formula; space group; system; functional; remark; result
KLaTiRuO6; P4mm; 1 + 1 superlattice; MACE-MPA-0 (machine-learned potential); -; "G_VRH 64.94 GPa; Young's modulus (Voigt–Reuss–Hill average) 173.0 GPa; largest normal-mode wavenumber at the simulation cell's Brillouin-zone center 702.6 1/cm; polycrystalline Poisson's ratio ν (Hill average) 0.332; polycrystalline longitudinal sound velocity 6.775 km/s; shear sound speed (polycrystalline) 3.397 km/s"
AlInGa₂Sb₄; No. 6; SL with (m, n) = (1, 1); PET-OMat-S (machine-learned potential); -; "G_VRH 23.74 GPa; Young's modulus (Voigt–Reuss–Hill average) 59.93 GPa"
Hf₂PtAl; No. 47; -; MACE-MPA-0 (machine-learned potential); -; "G_VRH 49.30 GPa; Young's modulus (Voigt–Reuss–Hill average) 132.3 GPa; largest normal-mode wavenumber at the simulation cell's Brillouin-zone center 279.1 1/cm; polycrystalline Poisson's ratio ν (Hill average) 0.342; polycrystalline longitudinal sound velocity 3.964 km/s; shear sound speed (polycrystalline) 1.941 km/s"
ZrNiGe half-Heusler; -; -; PET-OMat-S (machine-learned potential); -; "G_VRH 76.62 GPa; Young's modulus (Voigt–Reuss–Hill average) 194.2 GPa; elastic stiffness c11 249.6 GPa; elastic stiffness c12 83.76 GPa; elastic stiffness c44 72.68 GPa; largest normal-mode wavenumber at the simulation cell's Brillouin-zone center 244.8 1/cm"
Cd₃HgSeSTe₂; No. 156; SL with (m, n) = (1, 1); Stillinger-Weber (force field); -; "G_VRH 22.93 GPa; Young's modulus (Voigt–Reuss–Hill average) 59.29 GPa; elastic stiffness c11 77.30 GPa; elastic stiffness c12 32.22 GPa; elastic stiffness c13 30.88 GPa; elastic stiffness c33 87.50 GPa"
Zr₂NiPtGe₂; No. 115; SL with (m, n) = (1, 1); PET-OMat-S (machine-learned potential); -; "G_VRH 69.14 GPa; Young's modulus (Voigt–Reuss–Hill average) 178.1 GPa"
HfGeSi₄C₆; No. 156; SL with (m, n) = (1, 1); PET-OMat-S (machine-learned potential); -; "G_VRH 77.90 GPa; Young's modulus (Voigt–Reuss–Hill average) 204.3 GPa; largest normal-mode wavenumber at the simulation cell's Brillouin-zone center 887.3 1/cm; polycrystalline Poisson's ratio ν (Hill average) 0.311"
Mg₃AsP; No. 67; SL with (m, n) = (1, 1); MACE-MPA-0+D3(BJ) (machine-learned potential); -; "G_VRH 27.76 GPa; Young's modulus (Voigt–Reuss–Hill average) 71.86 GPa; largest normal-mode wavenumber at the simulation cell's Brillouin-zone center 366.8 1/cm"
Ti4P2IBr; P-6m2; 1 + 1 superlattice; PET-OMat-S (machine-learned potential); -; "G_VRH 57.40 GPa; Young's modulus (Voigt–Reuss–Hill average) 140.7 GPa; elastic stiffness c11 153.3 GPa; elastic stiffness c12 52.78 GPa; elastic stiffness c13 48.49 GPa; elastic stiffness c33 161.7 GPa"
HfZrSn₂O₈; No. 2; SL with (m, n) = (1, 1); SevenNet-0 (machine-learned potential); -; "G_VRH 82.41 GPa; Young's modulus (Voigt–Reuss–Hill average) 214.3 GPa; largest normal-mode wavenumber at the simulation cell's Brillouin-zone center 725.5 1/cm; polycrystalline Poisson's ratio ν (Hill average) 0.300; polycrystalline longitudinal sound velocity 6.498 km/s; shear sound speed (polycrystalline) 3.471 km/s"
TiW₂VC₂; No. 6; -; PET-MAD-S 1.6 (machine-learned potential); -; "G_VRH 104.2 GPa; Young's modulus (Voigt–Reuss–Hill average) 276.6 GPa; largest normal-mode wavenumber at the simulation cell's Brillouin-zone center 756.5 1/cm; polycrystalline Poisson's ratio ν (Hill average) 0.327; polycrystalline longitudinal sound velocity 6.003 km/s; shear sound speed (polycrystalline) 3.042 km/s"
CdMgZn2Se4; P3m1; -; PET-OMat-S+D3(BJ) (machine-learned potential); -; "G_VRH 19.18 GPa; Young's modulus (Voigt–Reuss–Hill average) 51.52 GPa; elastic stiffness c11 80.64 GPa; elastic stiffness c12 43.60 GPa; elastic stiffness c13 36.98 GPa; elastic stiffness c33 97.16 GPa"
WMoS4; P-6m2; -; rev-vdW-DF2; -; "G_VRH 41.17 GPa; Young's modulus (Voigt–Reuss–Hill average) 100.3 GPa; elastic stiffness c11 234.2 GPa; elastic stiffness c12 55.87 GPa; elastic stiffness c13 11.15 GPa; elastic stiffness c33 53.18 GPa"
Y2CF; R-3m; -; PET-MAD-S 1.6 (machine-learned potential); -; "G_VRH 62.73 GPa; Young's modulus (Voigt–Reuss–Hill average) 144.8 GPa; elastic stiffness c11 180.2 GPa; elastic stiffness c12 29.31 GPa; elastic stiffness c13 22.23 GPa; elastic stiffness c33 129.4 GPa"
In₆PNAs₄; No. 25; SL with (m, n) = (1, 1); SevenNet-l3i5 (machine-learned potential); -; "G_VRH 24.52 GPa; Young's modulus (Voigt–Reuss–Hill average) 63.55 GPa; polycrystalline Poisson's ratio ν (Hill average) 0.296; HV (empirical estimate) 3.702 GPa; polycrystalline longitudinal sound velocity 3.941 km/s; shear sound speed (polycrystalline) 2.122 km/s"
Al₂LaYO₆; No. 148; SL with (m, n) = (2, 2); MACE-MPA-0 (machine-learned potential); -; "G_VRH 114.8 GPa; Young's modulus (Voigt–Reuss–Hill average) 286.3 GPa; polycrystalline Poisson's ratio ν (Hill average) 0.247; polycrystalline longitudinal sound velocity 7.666 km/s; shear sound speed (polycrystalline) 4.445 km/s; ΘD (elastic) 664.5 K"
AuCuPd; P2/c; 2 + 2 superlattice; EAM (force field); -; "G_VRH 37.31 GPa; Young's modulus (Voigt–Reuss–Hill average) 104.0 GPa"
GeNbCSn; P3m1; -; PET-MAD-S 1.6 (machine-learned potential); doubtful: it relaxed to a cell whose proportions differ from the given one's by over 8%; "G_VRH 22.95 GPa; Young's modulus (Voigt–Reuss–Hill average) 63.32 GPa; elastic stiffness c11 99.06 GPa; elastic stiffness c12 58.44 GPa; elastic stiffness c13 102.2 GPa; elastic stiffness c33 208.1 GPa"
Au₂AlPbO₄; No. 187; SL with (m, n) = (2, 2); SevenNet-0 (machine-learned potential); -; "G_VRH 28.29 GPa; Young's modulus (Voigt–Reuss–Hill average) 79.39 GPa; polycrystalline Poisson's ratio ν (Hill average) 0.403; polycrystalline longitudinal sound velocity 4.151 km/s; shear sound speed (polycrystalline) 1.673 km/s; ΘD (elastic) 232.8 K"
Cd2Hg2S3Se; Amm2; 1 + 1 superlattice; Stillinger-Weber (force field); -; "G_VRH 30.14 GPa; Young's modulus (Voigt–Reuss–Hill average) 77.71 GPa; largest normal-mode wavenumber at the simulation cell's Brillouin-zone center 359.2 1/cm"
Al₃Ga₃P₄As₂; No. 8; SL with (m, n) = (1, 1); MACE-MPA-0 (machine-learned potential); -; "G_VRH 40.04 GPa; Young's modulus (Voigt–Reuss–Hill average) 103.7 GPa; largest normal-mode wavenumber at the simulation cell's Brillouin-zone center 407.4 1/cm; polycrystalline Poisson's ratio ν (Hill average) 0.295; HV (empirical estimate) 6.045 GPa; polycrystalline longitudinal sound velocity 6.208 km/s"
Mn3Fe3SnGe; P3m1; 2 + 2 superlattice; MACE-MPA-0 (machine-learned potential); -; "G_VRH 50.90 GPa; Young's modulus (Voigt–Reuss–Hill average) 128.4 GPa; polycrystalline Poisson's ratio ν (Hill average) 0.261; polycrystalline longitudinal sound velocity 4.359 km/s; shear sound speed (polycrystalline) 2.478 km/s; ΘD (elastic) 347.8 K"
Mg2AuAgZnCd; P3m1; 2 + 2 superlattice; MACE-MPA-0 (machine-learned potential); -; "G_VRH 13.82 GPa; Young's modulus (Voigt–Reuss–Hill average) 38.46 GPa; polycrystalline Poisson's ratio ν (Hill average) 0.392; polycrystalline longitudinal sound velocity 3.150 km/s; shear sound speed (polycrystalline) 1.330 km/s; ΘD (elastic) 168.3 K"
ScTlS2; R-3m; -; PET-OMat-S (machine-learned potential); -; "G_VRH 28.68 GPa; Young's modulus (Voigt–Reuss–Hill average) 72.53 GPa; elastic stiffness c11 91.22 GPa; elastic stiffness c12 27.54 GPa; elastic stiffness c13 31.73 GPa; elastic stiffness c33 98.26 GPa"
Zr₂Ti₂NbWN₆; No. 156; SL with (m, n) = (1, 1); PET-MAD-S 1.6 (machine-learned potential); -; "G_VRH 92.24 GPa; Young's modulus (Voigt–Reuss–Hill average) 244.2 GPa; elastic stiffness c11 323.4 GPa; elastic stiffness c12 141.3 GPa; elastic stiffness c13 208.9 GPa; elastic stiffness c33 338.1 GPa"
YbRbSSe; No. 160; -; MACE-MPA-0 (machine-learned potential); -; "G_VRH 6.67 GPa; Young's modulus (Voigt–Reuss–Hill average) 18.33 GPa; elastic stiffness c11 33.11 GPa; elastic stiffness c12 18.34 GPa; elastic stiffness c13 20.58 GPa; elastic stiffness c33 33.52 GPa"